DFT results

According to r2SCAN+U fit to orders, mean field, rhombohedral iron chromium oxide (Fe₃CrO₆) (R3, #146) (transition: Curie) has a mean-field Curie temperature by the fit to orders of 810 K. According to r2SCAN fit to orders, mean field, monoclinic sodium copper iron sulfide (NaCuFe₂S₄) (Pc, #7) (transition: Curie) has a mean-field Curie temperature by the fit to orders of 1792 K. At the r2SCAN fit to orders, mean field level, cubic silver indium chromium selenide (AgInCr₄Se₈) (F4̄3m, #216) shows a mean-field Curie temperature by the fit to orders of 356 K. At the r2SCAN+U fit to orders, mean field level, RbPdCrF6 (Imma) shows a mean-field Curie temperature by the fit to orders of 101 K. At the r2SCAN+U+rVV10 fit to orders, mean field level, triclinic V₃TeBr₇ (P1, #1) shows a mean-field Curie temperature by the fit to orders of 172 K. According to r2SCAN+U fit to orders, mean field, cubic potassium cobalt fluoride (KCo₂F₆) (F4̄3m, #216) (transition: Curie) has a mean-field Curie temperature by the fit to orders of 430 K. At the r2SCAN+rVV10 fit to orders, mean field level, NiTcCl6 (R-3) (transition: Curie) shows a mean-field Curie temperature by the fit to orders of 297 K. At the r2SCAN+U fit to orders level, tetragonal cobalt iron oxide (Co₃Fe₉O₁₆) (P4̄m2, #115) (transition: Curie) shows a mean-field Curie temperature by the fit to orders of 420 K, a Curie-Weiss temperature by the fit to orders of -320 K, a magnon bandwidth by the fit to orders of 105 meV and a spin-wave stiffness by the fit to orders of 186 meV Å². According to r2SCAN+U fit to orders, Cs3Co2O5 (P21/m) (transition: Curie) has a mean-field Curie temperature by the fit to orders of 1112 K, a Curie-Weiss temperature by the fit to orders of -1221 K and a magnon bandwidth by the fit to orders of 148 meV. At the r2SCAN fit to orders, mean field level, monoclinic Cr₅KTe₆Se₂ (C2/m, #12) shows a mean-field Curie temperature by the fit to orders of 402 K. According to r2SCAN+U fit to orders, mean field, trigonal titanium vanadium fluoride (TiVF₆) (P312, #149) (transition: Curie) has a mean-field Curie temperature by the fit to orders of 112 K. According to r2SCAN+U fit to orders, Pb2Mn7O9 (Imm2) (transition: Curie) has a mean-field Curie temperature by the fit to orders of 428 K, a Curie-Weiss temperature by the fit to orders of -990 K and a magnon bandwidth by the fit to orders of 81 meV.